We ran PET-OMAD-S (machine-learned potential) on SrZnCdGeSi in No. 5 (remark: doubtful: the cell and its end members may not have kept one structure) and found that its mixing energy relative to SrZn$_2$GeSi and SrCd$_2$GeSi in the I4mm structure is 24.38 meV/atom.

When Sr$_2$Zn$_3$CdGe$_2$Si$_2$ in No. 5 is calculated with r²SCAN+SOC (remark: doubtful: the cell and its end members may not have kept one structure), the mixing energy relative to SrZn$_2$GeSi and SrCd$_2$GeSi in the I4mm structure is 13.23 meV/atom.